Computed values

Task: estimate the LDA result for RuZn [P4/nmm].
Answer: volume 13 Å³/atom

Q: What does r2SCAN+rVV10 give for PdPtF8 [C2]?
A: The volume is 12 Å³/atom.

Task: estimate the r²SCAN result for Ge2Mo3Si10W3 [P4mm].
Answer: volume 14 Å³/atom

Q: What does r²SCAN give for Nb3OOs [Im-3]?
A: The volume is 15 Å³/atom.